{"formula": "gallium aluminum antimonide (GaAl2Sb3)", "sg": "Immm", "xc": "GGA-PBEsol", "ΔHf [eV per atom]": 0.02}
{"formula": "hafnium oxide (Hf4O)", "sg": "Pm-3m", "xc": "rev-vdW-DF2", "ΔHf [eV per atom]": -1.15}